DFT results

| Crystal | Symmetry | System | Theory | Remark | Formation energy [eV/atom] | experiment |
|---|---|---|---|---|---|---|
| Hf2Nb2CrC5 | R3m | - | DFT-PBEsol | - | -0.61 | - |
| MgGeSi2As4 | I-4 | - | PET-OMat-S (machine-learned potential) | - | -0.05 | - |
| Ge8SSe7 | Pm | - | rev-vdW-DF2 | - | -0.26 | - |
| Ru2CoSn | Pm-3m | - | SevenNet-l3i5 (machine-learned potential) | - | 0.14 | - |
| CaSnGe2 | P4/mmm | - | PET-OMAD-S (machine-learned potential) | - | -0.32 | - |
| Al4Te3 | R-3m | - | PET-OMat-S (machine-learned potential) | - | -0.11 | - |
| B4N3As | Cm | - | DFT-PBE | - | -0.31 | - |
| Fe2Co3Ni3 | P4mm | - | DFT-PBEsol | - | -0.04 | - |
| Pb2Si3 | C2/m | - | DFT-PBEsol | - | 0.32 | - |
| ReMn9Ru3B | P63/mmc | - | DFT-PBE | - | 0.27 | - |
| AlSc2In2N5 | R3m | - | DFT-PBE | - | -0.79 | - |
| In4P2AsSb | Pm | - | DFT-PBE | - | -0.17 | - |
| 6H-SiC | P63mc | started as P63mc | MACE-MPA-0 (machine-learned potential) | - | -0.28 | formation enthalpy -65.2 kJ/mol (6H, 298 K) |
| MoReSe4 | P-6m2 | - | DFT-r2SCAN | doubtful: it includes the strain energy of another functional's geometry | -0.41 | - |
| Ag4InBi | R3 | - | DFT-PBEsol | - | 0.01 | - |
| NbTiSi4 | F222 | - | optB88-vdW | doubtful: it includes the strain energy of another functional's geometry | -0.43 | - |
| Al2SeS | R3m | - | PET-OMAD-S+D3(BJ) (machine-learned potential) | - | -0.74 | - |
| Nb2Mo2CO3 | P3m1 | - | DFT-PBEsol | - | -1.06 | - |
| WIrO4 | Cmmm | - | PW91 | - | -1.46 | - |
| CaSnBi2 | P4/mmm | - | DFT-PBEsol | - | -0.43 | - |
| rutile NbO2 | P42/mnm | - | DFT-PBEsol | doubtful: it includes the strain energy of another functional's geometry | -2.61 | formation enthalpy -797 kJ/mol (rutile type) |
| HfVWC2 | R3m | - | DFT-PBEsol | - | -0.48 | - |
| In3Al3P3Sb2As | Amm2 | - | SCAN | doubtful: it includes the strain energy of another functional's geometry | -0.37 | - |
| CdMnTe2 | P-3m1 | - | SevenNet-l3i5 (machine-learned potential) | not the ground state | -0.21 | - |